DFT results

[PBEsol ΔSCF on r2SCAN+rVV10 geometries] bare β-Ga2O3(010), surface Ga atom (bonded to 5 O; 1.8 Å below the adsorbate-free surface's top heavy atom) beside reacted WF6 (split into F5W (on Ga and O) and F (on Ga)), coverage 0.73 per nm² (remark: its lab check passed, but had no case like this; the surface is metastable, as it has a lower form; other products may be lower): Ga 2p3/2 CLS relative to the substrate component = 0.36 eV